| Compound | Space group | Case | Method | Result |
|---|---|---|---|---|
| Rb2CdSnIBr5 | Pmmm | using the Rb2PbSnIBr5 cell parameters | DFT (PBEsol) | ⟨dNN⟩ 3.098 Å; average Cd-site bond length (6 nearest neighbors) 2.894 Å |
| HfTiZr2O8 | I-42m | under biaxial strain of +3% in the (100) plane, other dimensions fixed | DFT (PBEsol) | ⟨dNN⟩ 1.990 Å; minimum first-shell distance around Ti 1.864 Å; maximum first-shell Ti–neighbour separation r_max 1.864 Å |
| YSc2InN4 | P2/m | +1.5% shear strain between [100] and [010] | DFT (PBEsol) | ⟨dNN⟩ 2.268 Å; minimum first-shell distance around N 2.232 Å; maximum first-shell N–neighbour separation r_max 2.397 Å |
| AlGa3B4N4P4 | P-6m2 | under biaxial strain of +3% in the (0001) plane, other dimensions fixed | PBE+D3(BJ) | ⟨dNN⟩ 1.889 Å; minimum first-shell distance around Ga 1.905 Å; maximum first-shell Ga–neighbour separation r_max 1.911 Å |
| CaMgF4 | P4/mmm | under biaxial strain of +2% in the (100) plane, other dimensions fixed | DFT (PBE) | ⟨dNN⟩ 2.270 Å; minimum first-shell distance around Mg 2.242 Å; maximum first-shell Mg–neighbour separation r_max 2.272 Å |
| NbO2 | Pnma | on the lattice of VO2 | DFT (PBEsol) | ⟨dNN⟩ 1.871 Å; average Nb-site bond length (5 nearest neighbors) 1.986 Å |
| RhIr3O8 | Cmmm | +2.25% shear strain between [001] and [010] | DFT (PBEsol) | ⟨dNN⟩ 1.954 Å; minimum first-shell distance around Rh 1.965 Å; maximum first-shell Rh–neighbour separation r_max 1.989 Å |
| LiAgP2Se6 | C2 | using the LiAgP2Te6 cell parameters | DFT (PBEsol) | ⟨dNN⟩ 2.343 Å; avg. 1NN shell distance (Se site) 2.261 Å |
| SnSi7 | Cm | using the Si7Ge cell parameters | DFT (PBEsol) | ⟨dNN⟩ 2.334 Å; average Sn-site bond length (4 nearest neighbors) 2.481 Å |
| Ga2B2N3P | P-6m2 | on the lattice of Al2B2N3P | rev-vdW-DF2 | ⟨dNN⟩ 1.899 Å; average Ga-site bond length (3 nearest neighbors) 1.899 Å |
| TiNb3Cu6Al2 | P-3m1 | using the TiNb3Ru6Al2 cell parameters | r2SCAN meta-GGA | ⟨dNN⟩ 2.657 Å; average Cu-site bond length (8 nearest neighbors) 2.676 Å |
| TiSSe | - | two-dimensional crystal, using the SnSSe cell parameters | DFT-LDA | ⟨dNN⟩ 2.490 Å; thickness between the outermost atoms 2.659 Å; average Ti-site bond length (6 nearest neighbors) 2.519 Å |